Simulation summary

rSCAN run on La2FeScO6 in R-3, uniaxially strained by +3% along [0001] finished: net magnetic moment μ = 0.5 μB/atom
DFT (r2SCAN) run on fresnoite K2V3O8 finished: net magnetic moment μ = 0.1 μB/atom
DFT-PBE run on CrAs in P63/mmc finished: net magnetic moment μ = 1.2 μB/atom [experimental value: CrAs (zincblende, F-43m): saturation moment per atom 1.5 μB (film, 300 K, epitaxial on GaAs(001), field in plane, SQUID magnetometry)]
hybrid DFT (HSE06) run on PrBi2O4Br in P4/mmm, lattice fixed to that of PrBi2O4I finished: net magnetic moment μ = 0.2 μB/atom
vdW-DF-C09 run on Ru2RhCo in Pmm2, +3% biaxial strain in the (001) plane finished: net magnetic moment μ = 0.0 μB/atom
DFT (r2SCAN) run on Ba2CoAlF9 in P21 finished: net magnetic moment μ = 0.2 μB/atom
PBEsol+U run on NiSnO3 in R-3 finished: net magnetic moment μ = 0.0 μB/atom
MS2 run on ZnMn2O4 in Imma, -1% isotropic strain within the (001) plane finished: net magnetic moment μ = 0.3 μB/atom